DFT results

GaBNAs [#187], +1% biaxial strain in the (0001) plane
functional: PBE+D3(BJ)
remark: doubtful
average in-plane normal stress (+ tensile, − compressive): 5.110 GPa

cubic ZnSe, +2.4% biaxial strain in the (001) plane, other dimensions held
functional: DFT-PBE
remark: doubtful
average in-plane normal stress (+ tensile, − compressive): 2.709 GPa

zincblende ZnTe, -0.5% biaxial strain in the (001) plane
functional: DFT-PBEsol
remark: doubtful
average in-plane normal stress (+ tensile, − compressive): -0.477 GPa

GaAlP2 [P-4m2], +1% biaxial strain in the (001) plane
functional: DFT-PBEsol
remark: doubtful
average in-plane normal stress (+ tensile, − compressive): 1.137 GPa

delafossite CuGaO2 [#166], -1% biaxial strain in the (0001) plane
functional: DFT (LDA)
remark: doubtful
average in-plane normal stress (+ tensile, − compressive): -3.235 GPa